Computed values

Calculations on the gas-phase reaction Al(C2H5)Cl2 → AlHCl2 + C2H4 with rev-vdW-DF2//PBE0-D3(BJ) (remark: the same calculation in ωB97M-V missed its lab check on main-group barriers) yield an activation enthalpy ΔH‡ at 298 K, one step of 135.9 kJ/mol.
With CCSD(T)//PBE0-D3(BJ), we obtain for the gas-phase reaction BH2(NHtBu) → BH + tBuNH2 (remark: not checked against measurements; the saddle lies below the separated products) a ΔH‡_298K for a single step of 432.3 kJ/mol.
With r2SCAN-D4//ωB97X-D3(BJ) (ωB97X-V for some structures), we obtain for the gas-phase oxidative addition NiCl2 + NH3 → NiH(NH2)Cl2 (remark: the same calculation in ωB97M-V missed its lab check on activation energies) a H(TS) − H(separated reactants) at 298 K on the singlet (S = 0) surface of 131.8 kJ/mol.
With ωB97M-V//PBE0-D3(BJ), we obtain for the gas-phase reaction TiCl4 + NH3 → TiCl3(NH2) + HCl (remark: not checked against measurements; the barrier from the reactants' complex may be much higher) a H_TS − ΣH(separated reactants) at 298 K, one step of 80.0 kJ/mol, a one-step Gibbs free energy barrier at 298 K and 1 bar relative to the separated reactants of 119 kJ/mol, a one-step Gibbs free energy barrier at 500 K and 1 bar relative to the separated reactants of 146 kJ/mol and a one-step Gibbs free energy barrier at 700 K and 1 bar relative to the separated reactants of 173 kJ/mol.